Calculated properties

* underdense amorphous InGaZnO4 of density 4.75 g/cm³, Zn atom (bonded to 4 O at 1.93 to 2.02 Å), sample 3, generated by quenching, no defect introduced: r2SCAN meta-GGA (remark: such values missed their lab check; a learned potential made the glass) QCC C_Q for Zn-67 -16.1 MHz, EFG asymmetry parameter η 0.89
* In-Ga-Zn oxide (amorphous, 4:2:3 metal atomic ratio), Zn atom (bonded to 3 O and 1 H; to 4 O without the defect; 1.94 Å from the defect) at an O vacancy holding two H (charge +2; as one H on metal and a hydroxyl; the missing O was bonded to 1 In, 1 Ga and 2 Zn; nearest metals Ga at 1.8 Å, Zn at 2.1 Å, In at 2.5 Å, Zn at 2.9 Å and Zn at 3.5 Å): HSE06 on r2SCAN geometries (remark: such values missed their lab check; a learned potential made the glass) QCC C_Q for Zn-67 -41.0 MHz
* In-Ga-Zn oxide (amorphous, 1:1:4 metal atomic ratio), Zn atom (bonded to 4 O; 3.30 Å from the defect) at an O vacancy (charge 0; the missing O was bonded to 4 Zn; nearest metals Zn at 1.5 Å, Zn at 1.8 Å, Zn at 1.9 Å, Zn at 2.8 Å and Zn at 3.3 Å): r2SCAN meta-GGA (remark: such values missed their lab check; a learned potential made the glass) QCC C_Q for Zn-67 24.8 MHz, EFG asymmetry parameter η 0.43
* In-Ga-Zn oxide (amorphous, 1:1:2 metal atomic ratio), Zn atom (bonded to 4 O; to 5 O without the defect; 2.36 Å from the defect) at an O vacancy holding two H (charge 0; as two H on metals; the missing O was bonded to 1 In, 1 Ga and 2 Zn; nearest metals In at 1.9 Å, Zn at 2.4 Å, Zn at 2.4 Å, Ga at 2.7 Å and Zn at 3.4 Å): HSE06 on r2SCAN geometries (remark: such values missed their lab check; a learned potential made the glass; includes a lasting rearrangement of the glass) QCC C_Q for Zn-67 -24.0 MHz